Computed values

We ran HSEsol on a neutral Nb vacancy in Nb2Pd9Zn in P4/mmm (24-atom cell) and found that its density of states within about 0.4 eV of the Fermi level is 0.465 states/eV per atom.
When Se replacing As in Al₃N₂As in I4̄m2, no. 119 (ε_biaxial = -0.75%, strain plane (001) in the ordered-cell basis, Se doping level 20%) is calculated with vdW-DF-cx, the density of states within about 0.4 eV of the Fermi level is 0.111 states/eV per atom.
We ran AM05 on Ge replacing Al in cubic double perovskite Sr₂AlNbO₆ (sublattice concentration 1/4) (remark: doubtful) and found that its net spin moment of the cell is 0.018 μB and its largest spin moment on one atom is 0.006 μB.
We ran PET-MAD-S 1.6 (machine-learned potential) on PtPd3P in C2/m and found that its volume is 15.2 Å³ per atom.
When SrCuMnSe₃(110) in Cmcm, no. 63 (film thickness 3.7 Å) is calculated with r²SCAN, the electron affinity is 4.62 eV.
When Cd₃ZnS₃Te in R3m, no. 160 is calculated with DD-r2SCANH, the calculated widest gap near the Fermi level is 1.940 eV and the calculated gap between filled and empty levels is 1.940 eV.
When a neutral P vacancy defect (site 4 of 4) in In₇GaP₆Sb₂ in Cm, no. 8 (32 atoms per supercell) is calculated with r2SCAN-L, the calculated widest gap near the Fermi level is 0.310 eV and the calculated gap between filled and empty levels is 0.000 eV.
When Mg₃HgTe₄ in P4̄3m, no. 215 is calculated with PET-OMat-S (machine-learned potential), the bulk modulus is 34 GPa.
When the (010) surface of InAlPAs in Pmm2 (10.2 Å film) is calculated with GGA-PBEsol, the surface energy is 0.76 J/m².
When a (100) film of ZrS (about 9 Å thick, with Te for the outermost S) is calculated with HISS, the calculated band gap is 0.00 eV.
When a neutral Mo-on-Nb antisite in Ti₂NbMo₅ in I4/mmm, no. 139 (32 atoms per supercell) is calculated with AM05, the density of states within about 0.4 eV of the Fermi level is 0.982 states/eV per atom.
When FeCo₄Ni in P3m1, no. 156 is calculated with MEAM (force field), the lowest optical phonon at the zone centre (negative if imaginary) is 74.87 cm⁻¹.
We ran r2SCAN+SOC on La5RuTe4 in I4/m and found that its density of states within about 0.2 eV of the Fermi level is 0.769 states/eV per atom.
When a neutral Si vacancy (next to 3 Au) in Y2AuCuSi2 in P-6m2 (24-atom cell) is calculated with r²SCAN, the density of states within about 0.4 eV of the Fermi level is 0.459 states/eV per atom.
When K₂SnBr₄(100) in C2/m, no. 12 (film thickness 12.4 Å) is calculated with HSEsol, the calculated band gap is 3.50 eV.
We ran r²SCAN on Al₃Sc₆In₂GaN₁₂ in P1̄, no. 2 and found that its mean distance from Ga to its 6 nearest neighbours is 2.168 Å.
When a neutral Y vacancy defect (next to 1 Ga, 7 In and 6 Y) in Y₆In₅Ga in C2/m, no. 12 (36 atoms per supercell) is calculated with r²SCAN, the mean outward shift of the defect site's first shell of neighbours is -0.117 Å and the largest shift of a host atom is 0.314 Å.
We ran GGA-PBEsol on a neutral N vacancy defect (site 2 of 3) in Sc₆N₅ in C2/m, no. 12 (Sc-rich environment, 33 atoms per supercell) and found that its formation energy is 0.21 eV.
When AuAl(100) in I4/mcm, no. 140 (film thickness 13.1 Å) is calculated with r2SCAN+SOC, the work function is 4.18 eV.
We ran GGA-PBEsol on Ru₂Si in Pnma, no. 62 and found that its lattice constant a is 5.232 Å, its lattice constant b is 3.991 Å and its lattice constant c is 7.389 Å.
We ran r2SCAN+SOC on Zn replacing In in Sc₃Rh₂In₃ in P6̄2m, no. 189 (sublattice concentration 1/9) (remark: doubtful: it includes the strain energy of another functional's geometry) and found that its substitution energy is 0.47 eV.
When a neutral H vacancy defect in ferroelectric RbH₂PO₄ (relative to the pure elements, supercell of 32 atoms) is calculated with MACE-MPA-0 (machine-learned potential), the formation energy is 2.13 eV.
When K replacing Na in NaBH₃ in P1̄, no. 2 (sublattice concentration 1/12) is calculated with HSE, the calculated widest gap near the Fermi level is 5.795 eV and the calculated gap between filled and empty levels is 5.795 eV.
We ran DD-PBE0 on Ag₃PSe₄ in Pmn2₁, no. 31 and found that its calculated widest gap near the Fermi level is 1.230 eV and its calculated gap between filled and empty levels is 1.230 eV.